First-principles data

Q: What does PBEsol on HSE06 geometries give for N on P's site next to a vacancy of Ga in zinc-blende GaP (space group F-43m) (charge -2, spin 1/2, about C1 symmetry, nucleus: P with 4 Ga at 2.36 to 2.41 Å, 7.45 Å from the atom with the most spin) (remark: the isotropic part lacks core polarization; in a test radical the isotropic part was over 25% off the all-electron value)?
A: The ³¹P Fermi contact hyperfine constant is 28.9 MHz and the anisotropic part of the ³¹P hyperfine tensor, (A∥ − a$_{iso}$)/2 is 13.6 MHz.